Calculated properties

gaseous Pd(PF3), name: (trifluorophosphine)palladium / binary-encounter-Bethe (BEB) theory on G0W0 levels//ωB97X-D3(BJ) (remark: not checked against measurements) / peak total electron-impact ionization cross section 13.2 Å² / electron energy at the peak of the ionization cross section 92 eV
the first intermediate in the aqueous cleavage of the Si-H bond of SiF3-H by HF2⁻ with NH4⁺, 3 further explicit waters, etchant at 1 mol/L, its parts already together, associative path; at this point: adduct / ωB97M-V/SMD//B3LYP-D4 / Si-H Wiberg bond order (bond to the leaving group) 0.84 / intrinsic atomic orbital charge on the central Si 1.78 e / intrinsic atomic orbital charge on the leaving H -0.23 e / Si-O Wiberg bond order (new bond) 0.58
perovskite BaZrO3 with 1 Ca for Ba in 8 formula units, stress-free, space group Pm, pseudocubic axes a ≤ b ≤ c / PBEsol (remark: not checked against measurements; the perovskite cell's tilts and polarity may come from its cation order) / mean bond angle at the anions that join octahedra 168.0 degrees / largest deviation of a cell angle from 90° 0.1 degrees
dissociation of Ta(CH3)3Cl* into Ta(CH3)2Cl* and CH3* on the Al-terminated Al3Ta(110) slab precovered by C2H5 at 2.9 per nm², 1.4 nm² surface supercell / optB88-vdW//rev-vdW-DF2 (remark: this method puts whole depositions too far uphill) / reaction energy (each species adsorbed separately) 0.03 eV
the reaction AlCl3* → AlCl2* + Cl* on Al-terminated RuAl(100) precovered with 1.9 dmbd per nm², 1.61 nm² cell, dmbd: 2,3-dimethylbutadiene / rev-vdW-DF2 (remark: this method missed its lab check on clean surfaces' barriers; the saddle has no imaginary mode on a rigid slab; the layer rearranges into a higher form than its reference, and a lower one may exist; the clean surface's cell may differ in width; the clean surface's value is doubtful) / energy of the transition state less that on the clean surface, both relative to the gas 0.53 eV
metal–ferroelectric–metal stack (P4mm PbZr0.5Ti0.5O3 (001) film, TiN (001) electrodes, short-circuited), 17 cation planes thick, ending in (Zr,Ti)O2, ordered alloy, rock-salt TiN strained to fit the film, abrupt single-domain model, planes counted from the interface that the polarization points away from / r2SCAN+rVV10 (remark: not checked against measurements; the electrode is strained by up to 5.5%) / density of states at the Fermi level in cation plane 1 0.035 per eV per cation / density of states at the Fermi level in cation plane 2 0.0014 per eV per cation / density of states at the Fermi level in cation plane 3 0.00077 per eV per cation / density of states at the Fermi level in cation plane 4 0.00019 per eV per cation / density of states at the Fermi level in cation plane 5 0.0040 per eV per cation / density of states at the Fermi level in cation plane 6 0.00073 per eV per cation
reaction Ru(C6H6)(chd)* + O* → Ru(C6H6)* + cyclo[CH(O)CH2CH2CHCHCH]* on Ru(10-15) precovered with 5.9 O per nm², 1.69 nm² cell, chd: 1,3-cyclohexadiene / harmonic transition-state theory on optB88-vdW//rev-vdW-DF2 (remark: the same calculation in rev-vdW-DF2 missed its lab check on clean surfaces' barriers; the layer rearranges into a higher form than its reference, and a lower one may exist; an adsorbate's ring lies on the surface, and has nearly left its metal; the barrier may be far too high, as the path may not begin at the reactant's lowest pose; the search may have missed a lower arrangement of the layer; the barrier may be too low, as DFT didn't follow the whole path; a lower path may have been missed; DFT didn't follow the whole path; may be too fast, as any rise to the separated fragments isn't counted) / log10 of the forward rate constant in s⁻¹ (200 °C, per site at unit coverages) -6.9 / log10 of the forward rate constant in s⁻¹ (300 °C, per site at unit coverages) -3.5 / log10 of the forward rate constant in s⁻¹ (400 °C, per site at unit coverages) -1.1
cleavage of the Ge–O bond by HF in water for the Ge(OH)3-OGe(OH)3 cluster model of GeO2, microsolvated by 2 extra waters, 1 mol/L etchant, associative route / r2SCAN-D4/SMD//B3LYP-D4 (remark: this method missed its lab check; the change with temperature is unreliable) / log10 of the Eyring rate per bond in s⁻¹ (80 °C, 1 mol/L of etchant) 6.9
single-layer MoS2 loaded with 1.4 nm⁻² of added H, recoil ejection of SH from the surface, SH with 3 S-Mo bonds to the surface given a translational kick straight out along the normal, its S starting 1.06 Å under the highest atom, in a 1.40 nm² cell at 0 K / r2SCAN+rVV10 on r2SCAN geometries (remark: not checked against measurements) / frozen-atom removal energy (to take neutral SH far away with every atom frozen) 3.26 eV
a shorted capacitor of polar (Pca21) Hf0.5Zr0.5O2 (001) between RuAl(110) electrodes, 8 cation planes thick, ordered alloy, CsCl-type RuAl strained to fit the film, abrupt single-domain model, polarization counted from cubic fluorite, with 1/2 N added for each outermost cation at its top interface, polarized toward the top interface / RPBE on r2SCAN+rVV10 geometries (remark: the same calculation in HSE06 missed its lab check) / electron barrier (interface that the polarization points away from) 1.42 eV / electron barrier (interface that the polarization points toward) 1.24 eV / hole barrier (interface that the polarization points away from) 2.75 eV / hole barrier (interface that the polarization points toward) 2.93 eV
Ta in place of one N atom 0.8 Å below the N-terminated ε-TaN(10-11) surface, Ta relaxes off the site / rev-vdW-DF2 / height of Ta above the clean surface's top atoms 0.58 Å / displacement of Ta from the lattice site 1.52 Å / distance from Ta to the nearest N 2.07 Å / distance from Ta to the nearest Ta 2.66 Å / Bader charge of Ta 0.19 e / largest displacement of a host atom 0.23 Å
α-cristobalite SiO2(101) with 4.9 Q³ silanols/nm², surface O atom (bonded to Si, and to Y of the adsorbate; accepting an H bond from O; 0.3 Å below the adsorbate-free surface's top heavy atom) beside the adsorbed product of the step O-H* + Y(MeCp)3 → O-Y(MeCp)2* + MeCpH, θ = 0.61 nm⁻² / r2SCAN ΔSCF on r2SCAN+rVV10 geometries (remark: its lab check passed, but had no case like this; the product may have lower forms) / core-level O 1s binding energy (from the vacuum level of the adsorbate-free surface, calibrated to one measured line) 535.76 eV / core-level O 1s binding-energy shift (relative to the substrate's own line) -2.21 eV / initial-state part of the O 1s shift (relative to the substrate's own line) -1.47 eV / final-state (screening) part of the O 1s shift (relative to the substrate's own line) -0.74 eV